Calculated properties

crystal & space group & system & method & remark & result \\
\hline
monoclinic PtPdSi$_{2}$ (platinum palladium silicide) & P2$_{1}$/m & - & DFT-PBE & - & DOS near E$_{F}$ (about ±0.2 eV) 0.252 states/eV per atom \\
hexagonal MoP (molybdenum phosphide) & P6$_{3}$/mmc & - & revPBE & - & DOS near E$_{F}$ (about ±0.2 eV) 0.427 states/eV per atom; average v$_{F}$ 6.010 10⁵ m/s \\
cubic Li$_{2}$ZnGe (lithium zinc germanide) & F$\bar{4}$3m & (110) facet, slab thickness = 6.5 Å & DFT-PBEsol & - & DOS near E$_{F}$ (about ±0.2 eV) 0.346 states/eV per atom \\
monoclinic Co-Cu compound CoCu$_{4}$(100) slab & C2/m & slab thickness = 7.3 Å & DFT-PBEsol & - & DOS near E$_{F}$ (about ±0.2 eV) 0.868 states/eV per atom; spin polarization P close to the Fermi level -56.21 %; largest local magnetic moment (spin contribution) 1.544 Bohr magnetons \\
hexagonal NbO$_{2}$ (niobium oxide) & P6$_{3}$/mmc & two-dimensional crystal, 4L & DFT-PBE & - & DOS near E$_{F}$ (about ±0.2 eV) 0.724 states/eV per atom \\
bct Sn & I4/mmm & - & AM05 & - & DOS near E$_{F}$ (about ±0.2 eV) 0.535 states/eV per atom; average v$_{F}$ 15.03 10⁵ m/s \\
V5S4 & I4/m & (110) surface, 6.3 Å film & DFT-r2SCAN & - & DOS near E$_{F}$ (about ±0.2 eV) 0.958 states/eV per atom \\
hexagonal ZrTe (zirconium telluride) & P$\bar{6}$m2 & (11$\bar{2}$0) facet, slab thickness = 11.4 Å & DFT-PBEsol & - & DOS near E$_{F}$ (about ±0.2 eV) 0.598 states/eV per atom \\
ScGe & Cmcm & (001) surface, 9.3 Å film & DFT (LDA) & - & DOS near E$_{F}$ (about ±0.2 eV) 0.503 states/eV per atom \\
ordered Ti$_{0.5}$Zr$_{0.5}$ & - & film with its surfaces parallel to the (100) planes, approximately 8 Å in thickness, {11-20}-oriented with respect to the parent hexagonal axes & DFT-PBEsol & - & DOS near E$_{F}$ (about ±0.2 eV) 1.323 states/eV per atom \\
Ce-Al compound CeAl$_{3}$ & - & film with its surfaces parallel to the (111) planes, roughly 10 angstroms thick & DFT-PBEsol & - & DOS near E$_{F}$ (about ±0.2 eV) 1.661 states/eV per atom \\
orthorhombic WP$_{2}$ (tungsten phosphide) & Cmc2$_{1}$ & (010) facet, slab thickness = 5.6 Å & DFT (LDA) & - & DOS near E$_{F}$ (about ±0.2 eV) 0.825 states/eV per atom \\
trigonal CaAl$_{2}$Ge$_{2}$ (calcium aluminum germanide) & P$\bar{3}$m1 & (10$\bar{1}$1) facet, slab thickness = 13.0 Å & DFT-PBEsol & - & DOS near E$_{F}$ (about ±0.2 eV) 0.071 states/eV per atom \\
trigonal Pd-Ni compound PdNi(10$\bar{1}$0) slab & P$\bar{3}$m1 & slab thickness = 4.6 Å & DFT (LDA) & - & DOS near E$_{F}$ (about ±0.2 eV) 1.955 states/eV per atom; spin polarization P close to the Fermi level -70.46 %; largest local magnetic moment (spin contribution) 0.815 Bohr magnetons \\
PtPd & C2/m & - & DFT-PBE & - & DOS near E$_{F}$ (about ±0.2 eV) 1.976 states/eV per atom; average v$_{F}$ 2.823 10⁵ m/s \\
Ag & - & film with its surfaces parallel to the (111) planes, roughly 9 angstroms thick & WC & - & DOS near E$_{F}$ (about ±0.2 eV) 0.305 states/eV per atom \\
monoclinic ordered Zr$_{0.5}$Ti$_{0.5}$SeTe & Pm & two-dimensional crystal, 3L & DFT-r2SCAN & doubtful & DOS near E$_{F}$ (about ±0.2 eV) 0.245 states/eV per atom \\
CaFe2P2 & I4/mmm & - & DFT-r2SCAN & - & DOS near E$_{F}$ (about ±0.2 eV) 0.388 states/eV per atom \\
orthorhombic TiPtSi$_{2}$ (titanium platinum silicide) & Pmn2$_{1}$ & (100) facet, slab thickness = 6.1 Å & DFT-PBE & - & DOS near E$_{F}$ (about ±0.2 eV) 0.622 states/eV per atom \\
Co-Pd compound Co$_{3}$Pd$_{2}$ & - & film with its surfaces parallel to the (001) planes, ~8 Å slab cut parallel to the {210} planes of the cubic parent structure & WC & - & DOS near E$_{F}$ (about ±0.2 eV) 1.156 states/eV per atom; spin polarization P close to the Fermi level -72.18 %; largest local magnetic moment (spin contribution) 1.939 Bohr magnetons \\
PtPd3Ni2Si3 & Amm2 & (010) surface, 10.6 Å film & DFT-PBEsol & - & DOS near E$_{F}$ (about ±0.2 eV) 0.322 states/eV per atom \\
Co-Al compound CoAl$_{6}$ & - & film with its surfaces parallel to the (100) planes, t$_{film}$ ≈ 9 Å, surface ∥ parent {310}_cubic, outermost Al → Ru & r2SCAN+rVV10 & doubtful & DOS near E$_{F}$ (about ±0.2 eV) 0.404 states/eV per atom \\
tetragonal TaNb$_{2}$CN$_{2}$(110) slab & I4mm & slab thickness = 6.6 Å & DFT (LDA) & - & DOS near E$_{F}$ (about ±0.2 eV) 0.522 states/eV per atom \\
orthorhombic NaAu$_{2}$CdGe$_{2}$ (sodium gold cadmium germanide) & Imm2 & (100) facet, slab thickness = 8.6 Å & DFT-PBEsol & doubtful & DOS near E$_{F}$ (about ±0.2 eV) 0.265 states/eV per atom \\